gaseous ReMe4⁻ (singlet, anion of: tetramethylrhenium) was studied in ωB97X-D3(BJ), where its distance from the rhenium centre to a ligand carbon atom equals 2.084 angstrom, its minimum C-Re-C angle equals 100 deg and its largest angle subtended at Re by two C atoms equals 131 deg.